Simulation summary

Q: What does PBEsol give for Al on Ir's site at the 1/2⟨110⟩ 60° dislocation in Ir (space group Fm-3m) (Burgers vector 1/2⟨110⟩, line along ⟨110⟩, glide plane (111), one defect per 8.1 Å of line)?
A: The shortest bond length of Al at the dislocation core is 2.6 Å, the Löwdin charge on Al at the dislocation core is -0.52 e, the distance of the lowest-energy site from the dislocation core centre is 4.2 Å and the percentage excess in Voronoi volume at its preferred site in the pristine core is 8.2 %.